* Nb3AlC2N2 (No. 156), neutral Va(N) (next to 1 Al and 3 Nb), 32-atom cell: rMS-RPBEl N(E) within ~0.4 eV of EF 0.408 states/eV per atom
* HfTi4Al2C3 (No. 166): r2SCAN+SOC N(E) within ~0.4 eV of EF 0.315 states/eV per atom